{"formula": "4H-carborundum", "case": "P–P complex (P_{C}–P_{Si}), C_h–Si_k site pair, total magnetization 0 μ_B (q = +2) and 1 μ_B (q = +1)", "xc": "DFT-HSE06", "remark": "one charge is never the lowest (negative U); the pair isn't bound at some charges; from an extrapolated curve; such barriers missed their lab check, and real ones can be far lower", "classical barrier for electron capture at charge state +2 (configuration-coordinate diagram) [eV]": 0.06, "electron capture barrier from Marcus theory (initial charge state +2) [eV]": 0.00, "hole capture barrier from Marcus theory (initial charge state +1) [eV]": 1.64}